Calculated properties

Within GGA-PBE, β-quartz GeO₂ in P6₂22 (remark: doubtful) is found to have a harmonic average of the effective mass of holes over crystal directions of 3.574 mₑ. Within GGA-PBEsol, SiSbAsO7 in P63 is found to have a harmonic average of the effective mass of holes over crystal directions of 2.516 mₑ. A 2D slab of BiTeCl in P6₃mc (1L) was studied in DFT-LDA (remark: doubtful), where its harmonic average of the effective mass of holes over crystal directions equals 0.462 mₑ. Within rSCAN, AlGaInAs₃ in Imm2 is found to have a harmonic average of the effective mass of holes over crystal directions of 0.146 mₑ. Within DFT-LDA, BaLiH₃ in Pm-3m is found to have a harmonic average of the effective mass of holes over crystal directions of 0.305 mₑ. Within LAK, In4AsP2Sb in P-42m is found to have a harmonic average of the effective mass of holes over crystal directions of 0.084 mₑ and a ΔH_mix relative to In₄P₃Sb (P-43m) and In₄As₃Sb (P-43m) of 2.126 meV/atom. BiScO₂Se in Cmcm was studied in r²SCAN, where its harmonic average of the effective mass of holes over crystal directions equals 0.507 mₑ. TaTl₃Se₄ in I-43m was studied in GGA-PBE (remark: doubtful), where its harmonic average of the effective mass of holes over crystal directions equals 1.043 mₑ. ordered Mg₀.₂Zn₀.₈Se₀.₂Te₀.₈ in Imm2 was studied in GGA-PBEsol, where its harmonic average of the effective mass of holes over crystal directions equals 0.232 mₑ. Within GGA-PBE, ordered Mg₀.₇₅Zn₀.₂₅SiN₂ in P1 is found to have a harmonic average of the effective mass of holes over crystal directions of 1.193 mₑ. Within GGA-PBE, ordered Ba₀.₅Sr₀.₅Zr₀.₅Ti₀.₅O₃ in F-43m is found to have a harmonic average of the effective mass of holes over crystal directions of 1.324 mₑ, an arithmetic mean of the Voigt and Reuss shear moduli of 93.97 GPa, a Young's modulus E in the Hill approximation of 235.2 GPa, a maximum phonon frequency at Γ (simulation cell) of 773.7 cm^-1, a VRH Poisson's ratio of 0.251 and a vL (polycrystal) of 7.156 km/s. Within GGA-PBEsol, In2Te5 in I4/m is found to have a harmonic average of the effective mass of holes over crystal directions of 0.291 mₑ, an arithmetic mean of the Voigt and Reuss shear moduli of 15.26 GPa, a Young's modulus E in the Hill approximation of 36.37 GPa, an elastic modulus C11 of 42.32 GPa, an elastic modulus C12 of 3.48 GPa and an elastic modulus C13 of 8.44 GPa. Within PBE+D3(BJ), ordered W₀.₇₅Mo₀.₂₅Se₁.₅Te₀.₅ in Pm is found to have a harmonic average of the effective mass of holes over crystal directions of 1.028 mₑ. Within r²SCAN, Li₈Se₃SO₁₆ in P1 (remark: doubtful) is found to have a harmonic average of the effective mass of holes over crystal directions of 9.263 mₑ. Al4P2AsSb in Cm was studied in PBE+D4, where its harmonic average of the effective mass of holes over crystal directions equals 0.254 mₑ. Within GGA-PBEsol, Ti₂GeO₆ in C222 (remark: doubtful) is found to have a harmonic average of the effective mass of holes over crystal directions of 2.283 mₑ.